Calculated properties

Mo (110), bare, reaction MoCl5 → MoCl4* + Cl* at a full inhibitor layer of (dimethylamino)dimethyl(octyl)silane (bound by SiMe2(nOct)(NMe2) → SiC12H28N* + ½ H2; 2.6 per nm²), cell footprint 1.54 nm² by rev-vdW-DF2//r2SCAN+rVV10 (remark: not checked against measurements; a product has no bond to the surface, and might desorb) => reaction energy (from the separated reactants to the adsorbed products) -2.36 eV
β-Si3N4(0001) covered with Cl (6.0 nm⁻²) and NH (6.0 nm⁻²), reaction HfCl4 → HfCl4 (which only trades Cl with the surface, and is left with no bond to it), cell footprint 1.50 nm² by HSE06-D3(BJ)//r2SCAN+rVV10 (remark: not checked against measurements; a product has no bond to the surface, and might desorb) => reaction energy (from the separated reactants to the adsorbed products) -0.45 eV
bare TiN(100), reaction [C6H6N]* + ZrCl4 → Cl* + [C6H6N]ZrCl3 at a full inhibitor layer of aniline (bound by aniline → C6H6N* + ½ H2; 4.5 per nm²), 1.78 nm² cell by r2SCAN+rVV10 (remark: not checked against measurements) => reaction energy (from the separated reactants to the separated products) 0.75 eV
amorphous HfO2 with 6.7 OH per nm², reaction HfCl4 → HfCl3* + Cl* at a full inhibitor layer of benzotriazole (bound by benzotriazole + OH* → C6H4N3* + H2O; 4.2 per nm²), less one molecule per cell,, 1.19 nm² cell by ωB97M-V//r2SCAN+rVV10 (remark: not checked against measurements; one patch of a glass that a learned potential made; other bonds change too) => reaction energy (from the separated reactants to the adsorbed products) -1.63 eV
amorphous SiO2 with a methylated surface, used as a model of SiOCH, having 2.8 Si-CH3 and 1.4 OH per square nanometer, reaction C7H5O2* + H* → C6H6 + CO2* at a full inhibitor layer of benzoic acid (bound by PhCOOH + OH* → C7H5O2* + H2O; 0.7 per nm²), cell footprint 1.45 nm² by optB88-vdW//r2SCAN+rVV10 (remark: r2SCAN+rVV10 missed its lab check on layers' densities and losses; one patch of a glass that a learned potential made; the slab may have a lower form) => reaction energy (to the separated products) 2.47 eV
Ge(100)-(2×1) with two H per dimer, one on each dimer atom, reaction PCl3 → PCl2* + Cl*, cell footprint 1.28 nm² by r2SCAN+rVV10 (remark: not checked against measurements; other bonds change too) => reaction energy (from the separated reactants to the adsorbed products) -0.44 eV
bare C54-TiSi2(001), reaction Hf(NMe2)4 → Hf(NMe2)3* + NMe2* (Hf(NMe2)4 = tetrakis(dimethylamido)hafnium) at a full inhibitor layer of ethanol (bound by EtOH → C2H5O* + H*; 5.1 per nm²), less one molecule per cell,, 1.57 nm² cell by rev-vdW-DF2//r2SCAN+rVV10 (remark: not checked against measurements; the slab has a lower form) => reaction energy (from the separated reactants to the adsorbed products) 0.63 eV
Si0.5Ge0.5(100)-(2×1), with one H on each dimer atom, reaction Si-H* + SiH3Cl → Si-Cl* + SiH4, 1.22 nm² cell by r2SCAN+rVV10 (remark: not checked against measurements; one random arrangement of the alloy) => reaction energy (from the separated reactants to the adsorbed products) -0.23 eV, reaction energy (from the separated reactants to the separated products) -0.08 eV, desorption energy of the gaseous product 0.15 eV
Si(110):H with one Si–H bond per top-layer atom, reaction Si-H* + Hf(NEtMe)4 → Si-Hf(NEtMe)3* + HNEtMe (Hf(NEtMe)4 = tetrakis(ethylmethylamido)hafnium), cell footprint 1.25 nm² by optB88-vdW//r2SCAN+rVV10 (remark: not checked against measurements; crowded by its periodic images) => reaction energy (from the separated reactants to the separated products) -0.27 eV
bare cubic TaN(100), distorted, reaction Hf(NEtMe)4 → C12H31HfN4* + H* (by C-H scission, with the H going to the surface's N; Hf(NEtMe)4 = tetrakis(ethylmethylamido)hafnium), cell footprint 1.54 nm² by rev-vdW-DF2//r2SCAN+rVV10 (remark: not checked against measurements; a structure isn't fully relaxed; its electronic state is in doubt; the ideal slab's distortion is peculiar to this cell) => reaction energy (from the separated reactants to the adsorbed products, with the surface annealed) -3.55 eV
model native oxide of Mo: a-MoO3, 4.1 OH nm⁻², reaction O-H* + Ru(PhEt)(Et-chd) → O-Ru(PhEt)(Et-chd·H)* (Ru(PhEt)(Et-chd) = (1-ethyl-1,4-cyclohexadiene)(ethylbenzene)ruthenium), cell footprint 1.46 nm² by HSE06-D3(BJ)//r2SCAN+rVV10 (remark: not checked against measurements; one patch of a glass that a learned potential made) => reaction energy (from the separated reactants to the adsorbed products, with the surface annealed) -1.75 eV
4H-SiC(0001), with one H on each top Si atom, reaction Si-H* + Ru(PhEt)(Et-chd) → Si-Ru(Et-chd)(PhEt·H)* (Ru(PhEt)(Et-chd) = (1-ethyl-1,4-cyclohexadiene)(ethylbenzene)ruthenium), 0.98 nm² cell by rev-vdW-DF2//r2SCAN+rVV10 (remark: not checked against measurements; on the hexagonally stacked one of this polytype's two terraces) => reaction energy (from the separated reactants to the adsorbed products) 1.83 eV
amorphous WO3 with 4.1 OH per nm² (a model of tungsten's native oxide), reaction O-H* + MoCl5 → O-MoCl4* + HCl, 1.46 nm² cell by rev-vdW-DF2//r2SCAN+rVV10 (remark: not checked against measurements; one patch of a glass that a learned potential made) => reaction energy (from the separated reactants to the separated products, with the surface annealed) -0.64 eV
amorphous Al2O3 with 7.2×10¹⁴ OH/cm², reaction [C8H17O3P]H* + MoO2Cl2 → [C8H17O3P]MoO2Cl* + HCl at a full inhibitor layer of octylphosphonic acid (bound by OctPO3H2 → OctPO3H2*; 4.5 per nm²), cell footprint 1.11 nm² by optB88-vdW//r2SCAN+rVV10 (remark: not checked against measurements; a chelated product may be lower; one patch of a glass that a learned potential made; the reference layer relaxed to a lower form; the slab has a lower form) => reaction energy (from the separated reactants to the separated products) 1.17 eV
OH-terminated hexagonal La2O3(0001) at a coverage of 10.0 OH nm⁻², reaction Hf(NMe2)4 → Hf(NMe2)3* + NMe2* (Hf(NMe2)4 = tetrakis(dimethylamido)hafnium), cell footprint 1.20 nm² by HSE06-D3(BJ)//r2SCAN+rVV10 (remark: not checked against measurements; the slab has a lower form; the surface has many forms, and lower ones may exist) => reaction energy (from the separated reactants to the adsorbed products) -1.83 eV
native cobalt oxide, modelled as wurtzite CoO(0001) with 5.7 bridging OH/nm², reaction Mo(cht)(CO)3 → C10H7MoO3* + H* (by C-H scission, and then H2O leaves to the gas, taking the surface's OH with it; Mo(cht)(CO)3 = tricarbonyl(cycloheptatriene)molybdenum), cell footprint 1.40 nm² by optB88-vdW//r2SCAN+rVV10 (remark: not checked against measurements; this method nearly closes the oxide's gap) => reaction energy (from the separated reactants to the adsorbed products) -0.51 eV, reaction energy (from the separated reactants to the separated products) 0.33 eV, desorption energy of the gaseous product 0.84 eV
amorphous Ta2O5 with 4.7 OH per nm², reaction Ru(cymene)(chd) → Ru(cymene)* + chd (Ru(cymene)(chd) = (1,3-cyclohexadiene)(p-cymene)ruthenium), 1.27 nm² cell by HSE06-D3(BJ)//r2SCAN+rVV10 (remark: not checked against measurements; its electronic state is in doubt; one patch of a glass that a learned potential made; the slab has a lower form) => reaction energy (from the separated reactants to the adsorbed products) 0.76 eV, reaction energy (from the separated reactants to the separated products) 1.63 eV, desorption energy of the gaseous product 0.86 eV
GaN(0001) with 3/4 ML OH and 1/4 ML H2O on the top-layer Ga atoms, reaction O-H* + MoF6 → O-MoF5* + HF, cell footprint 1.05 nm² by HSE06-D3(BJ)//r2SCAN+rVV10 (remark: not checked against measurements; the polar slab has an unscreened field; the slab has a lower form) => reaction energy (from the separated reactants to the adsorbed products) -1.42 eV, reaction energy (from the separated reactants to the separated products) -0.60 eV, reaction energy (from the separated reactants to the separated products, with the surface annealed) -1.05 eV, desorption energy of the gaseous product 0.82 eV
Ru (0001), bare, reaction C6H9* + H2 → BuCCH + H* at a full inhibitor layer of 1-hexyne (bound by BuCCH → C6H9* + ½ H2; 6.3 per nm²), cell footprint 1.57 nm² by rev-vdW-DF2//r2SCAN+rVV10 (remark: r2SCAN+rVV10 missed its lab check on layers' densities and losses) => reaction energy (from the separated reactants to the adsorbed products) -0.25 eV, reaction energy (from the separated reactants to the separated products) 1.33 eV, desorption energy of the gaseous product 1.58 eV
amorphous TiO2 with 4.1 OH per nm², carrying the product of O-H* + Ru(C6H6)(chd) → O-Ru(C6H6)(chd·H)*, reaction Ru(C6H6)(chd·H)* + H2 → RuH(C6H6)* + chd·H2, 1.46 nm² cell by r2SCAN+rVV10 (remark: not checked against measurements; one patch of a glass that a learned potential made) => reaction energy (from the separated reactants to the adsorbed products) 0.44 eV, reaction energy (from the separated reactants to the separated products) 1.07 eV, desorption energy of the gaseous product 0.62 eV
Cu (100), bare, reaction [C6H6N]* + Ru(EtCp)2 → EtCp* + [C6H6N]Ru(EtCp) (Ru(EtCp)2 = bis(ethylcyclopentadienyl)ruthenium) at a full inhibitor layer of aniline (bound by aniline → C6H6N* + ½ H2; 3.9 per nm²), cell footprint 1.01 nm² by optB88-vdW//r2SCAN+rVV10 (remark: not checked against measurements; a surface atom is drawn up, over an unknown barrier) => reaction energy (from the separated reactants to the separated products) 2.99 eV
disordered RuO2 layer on Ru(0001), with 3.8 OH per nm² (a model of ruthenium's native oxide), reaction Ta(NMe2)5 → C10H29N5Ta* + H* (by C-H scission; Ta(NMe2)5 = pentakis(dimethylamido)tantalum), 1.57 nm² cell by r2SCAN+rVV10 (remark: not checked against measurements; one patch of a glass that a learned potential made; other bonds change too) => reaction energy (from the separated reactants to the adsorbed products) -1.88 eV
NiSi(010) (bare, space group Pnma, shortest axis b), reaction MoO2Cl2 → MoOCl2* + O* at a full inhibitor layer of butanethiol (bound by BuSH → C4H9S* + H*; 4.4 per nm²), less one molecule per cell,, cell footprint 1.13 nm² by rev-vdW-DF2//r2SCAN+rVV10 (remark: not checked against measurements; the reference layer relaxed to a lower form; the slab has a lower form) => reaction energy (from the separated reactants to the adsorbed products) -1.88 eV